Simulation summary

[r2SCAN] monoclinic B₂FeMn (012) surface (P2₁/m), outermost layer 2 B, subsurface MnFe: work function = 4.85 eV
[r2SCAN] Mn5SiB2 (I4/mcm), (110) surface, ending in B over Mn4B2: work function = 4.74 eV